First-principles data

## dichromium carbide (R-3m), (11-20)-oriented surface, slab thickness = 5.5 Å
PET-OMat-S (machine-learned potential) results
surface energy σ: 3.10 J/m²

## Mo2N6V3Zr (P3m1)
PBEsol results
stiffness matrix element C33: 746.4 GPa
stiffness matrix element C44: 249.1 GPa
isotropic Poisson ratio (VRH): 0.231

## FeSbZr (P63mc), (11-20)-oriented surface, slab thickness = 10.8 Å
HISS results
DOS near EF (about ±0.2 eV): 0.380 states/eV per atom
spin polarization near EF: -15.11 %
largest local magnetic moment (spin contribution): 3.009 Bohr magnetons

## NTa2Zr (P4/nmm), (100)-oriented surface, slab thickness = 4.9 Å
PBEsol results
DOS near EF (about ±0.2 eV): 0.725 states/eV per atom

## Si3Ge2Sn (I-4m2), neutral Sn vacancy, 30-atom cell, from the pure elements
TM results
remark: doubtful: it includes the strain energy of another functional's geometry
defect formation energy: 1.42 eV

## Pd4Au3Al (I4/mmm), (100) surface, 10.2 Å film
HSE06 results
WF: 5.03 eV

## ordered Zr0.5Ti0.5O2 (Pmc21)
PET-OMat-S+D3(BJ) (machine-learned potential) results
volume per atom: 12.8 Å³ per atom

## CoSiTi (P31m), Lu replacing Ti, 1 in every 9 substituted
PET-OMat-S (machine-learned potential) results
substitutional energy: 0.69 eV

## ordered Ba0.5Sr0.5 (Fd-3m)
r2SCAN+SOC results
calculated energy gap: 0.00 eV

## CuGaIrZn (I-4m2), (100)-oriented surface, slab thickness = 7.6 Å
r2SCAN+SOC results
DOS near EF (about ±0.2 eV): 0.372 states/eV per atom

## molybdenum borocarbide (Cmcm), (100)-oriented surface, slab thickness = 7.7 Å
HSE06 results
calculated energy gap: 0.00 eV
lab value: bulk Mo2BC (Cmcm): band gap = 0 eV (a metal, no gap)

## Bi3Pd12Pt (P4/mmm), neutral vacant Pd site (site 1 of 5), 32-atom supercell
r2SCAN results
DOS near EF (about ±0.4 eV): 0.717 states/eV per atom

## Co3W (I4/mmm), Ru replacing Co (site 3 of 3), 1 in every 24 substituted
PBEsol results
remark: doubtful
total magnetic moment per cell: 0.002 Bohr magnetons

## monoclinic Cu2SiS3 (Cc), V substituting for Si, 12.5% V
HSE06 results
cell length a: 6.361 Å
b lattice parameter: 11.23 Å
cell parameter along the c axis: 6.325 Å
average distance from the impurity site to the 4 nearest atoms: 2.247 Å
volumetric strain based on volume per atom: 0.493 %

## Co5FePd (R3m), (11-20)-oriented surface, slab thickness = 6.3 Å
r2SCAN results
WF: 4.42 eV

## ordered Hf0.5ZrTi0.5N (Amm2), O replacing N (next to 2 Hf, 2 Ti and 2 Zr), 1 in every 8 substituted
r2SCAN results
DOS near EF (about ±0.4 eV): 0.465 states/eV per atom